DFT results

Mg$_3$Y$_2$LuN$_3$O$_3$ (No. 12) by HISS => average electron effective mass 0.32 m_0
HfIr$_6$Ge$_6$ (No. 191) by PET-OMat-S (machine-learned potential) (remark: without LO-TO splitting) => ω$_{max}$(Γ) 285 cm^-1